Simulation summary

Q: What does r2SCAN+rVV10 give for SiH₄ on the hydroxylated (001) facet of anatase-phase TiO₂ carrying 4.7 terminal OH groups per nm² (molecularly adsorbed at 0.78 per nm²) (remark: the real surface's reconstruction is left out)?
A: The shortest adsorbate-surface H(ads)···Ti(surf) contact (non-bonded) is 3.23 Å and the largest Δr(Si–H) upon adsorption is 0.004 Å.

Q: What does r2SCAN+rVV10 give for HI adsorbate on TiN(111) capped with a saturated NH layer in place of the next N layer (molecularly adsorbed at 1.08 per nm²) (remark: an idealized termination; at best metastable, as a reacted form is lower in r2SCAN+rVV10)?
A: The shortest adsorbate-surface H(ads)···Ti(surf) contact (non-bonded) is 2.73 Å and the largest Δr(I–H) upon adsorption is 0.038 Å.